Simulation summary

With a mean-field microkinetic model on rev-vdW-DF2 (worse than guessing on published processes), we obtain for thermal ALD of Ru on Ru(10-15) using Ru(Me-amd)2(CO)<sub>2</sub> and CH<sub>3</sub>OH (doses: 10 Pa for 2 s then 100 Pa for 10 s, with 5 s purges, Me-amd: N,N'-dimethylacetamidinate) (remark: this model missed its lab check; every site acts as a step edge in the model; the precursor already loosens a ligand as it lands; the model has no sink for the precursor's carbon, so any that stays limits growth; no growth of Ru, with solid C favoured; that may be false, as this functional puts deposition too far uphill; not yet steady) a net growth per cycle (GPC) of Ru at 100 °C of 0.11 atoms/nm².